crystal & space group & system & functional & result & experimental value \\
\hline
RuCo & R-3m, rhombohedral & - & PBEsol & volumetric mass density 11.12 g/cc; mean nearest-neighbour distance 2.549 Å; a-axis lattice constant 2.583 Å; c-axis length 12.40 Å; avg. NN distance at the Co site (12 neighbors) 2.566 Å & - \\
CsLiO & Cmcm, orthorhombic & - & PBEsol & volumetric mass density 3.411 g/cc; mean nearest-neighbour distance 2.140 Å; b lattice parameter 10.79 Å; c-axis length 5.300 Å; avg. NN distance at the Li site (2 neighbors) 1.769 Å & - \\
RbHgH$_{3}$ & Pm-3m, cubic & - & PBEsol & volumetric mass density 6.888 g/cc; mean nearest-neighbour distance 2.228 Å; a-axis lattice constant 4.115 Å; avg. NN distance at the Rb site (12 neighbors) 2.910 Å & - \\
Sr2CrCoO6 & P4/mmm & - & PBEsol & volumetric mass density 5.861 g/cc; mean nearest-neighbour distance 2.022 Å; a-axis lattice constant 5.388 Å; c-axis length 3.730 Å; avg. NN distance at the Cr site (6 neighbors) 1.861 Å & - \\
NaZn2BO3F2 & R-3c & at 5 GPa & r2SCAN & volumetric mass density 4.087 g/cc; mean nearest-neighbour distance 1.746 Å; closest interatomic contact involving zinc 1.863 Å & - \\
Au & - & - & r2SCAN & volumetric mass density 18.37 g/cc; mean nearest-neighbour distance 2.931 Å; a-axis lattice constant 4.145 Å; avg. NN distance at the Au site (12 neighbors) 2.931 Å & density 19.3 g/cm³ (pure), a = 4.079 Å (fcc, 298 K, X-ray diffraction) \\
Hf$_{2}$NbVSi$_{4}$ & Pmmm, orthorhombic & - & PBE & volumetric mass density 7.938 g/cc; mean nearest-neighbour distance 2.631 Å; a-axis lattice constant 3.657 Å; b lattice parameter 4.585 Å; c-axis length 7.650 Å; avg. NN distance at the Hf site (12 neighbors) 2.855 Å & - \\
Ti$_{4}$WC$_{5}$ & R-3m, rhombohedral & - & PBE & volumetric mass density 7.077 g/cc; mean nearest-neighbour distance 2.163 Å; a-axis lattice constant 3.063 Å; c-axis length 37.72 Å; avg. NN distance at the Ti site (6 neighbors) 2.169 Å & - \\